DFT results

* Ba3Sc2HfO9 in P-3m1: SevenNet-0 (machine-learned potential) wavenumber of the lowest-lying optical phonon at the Brillouin zone centre (negative if imaginary) 80.20 cm-1
* Ti3SnN in Cmcm: DFT-HSE06 wavenumber of the lowest-lying optical phonon at the Brillouin zone centre (negative if imaginary) 100.6 cm-1
* PbGeAs2 in Fdd2: PET-OMat-S (machine-learned potential) (remark: doubtful: it relaxed to a cell whose proportions differ from the given one's by over 8%) wavenumber of the lowest-lying optical phonon at the Brillouin zone centre (negative if imaginary) 37.42 cm-1
* C4H12Br4CuN2 in C2/c, at 12 GPa: r²SCAN+D3(BJ) wavenumber of the lowest-lying optical phonon at the Brillouin zone centre (negative if imaginary) 45.24 cm-1